Computed values

aqueous [Au(C2O4)2]⁻, square planar, singlet, ligand bound by 4 carboxyl O; ligand, in any protonation state: oxalate; B3LYP-D4/C-PCM with no outer waters; Au-O(carboxy) bond length: 2.008 Å